Calculated properties

[r2SCAN+rVV10] shorted MIM structure of (001)-oriented P4mm BaTiO3 with (110)-oriented, oxygen-terminated RuO2 plates, 11 cation planes thick, ending in BaO, rutile RuO2 strained to fit the film, single domain, at the interface that the polarization points away from (remark: not checked against measurements; an interface reacted): areal density of contacts between barium in the film and ruthenium in the electrode = 24.2 per nm², shortest distance from a film barium atom to an electrode ruthenium atom = 3.27 angstrom, average Ba(film)–Ru(electrode) contact distance = 3.88 angstrom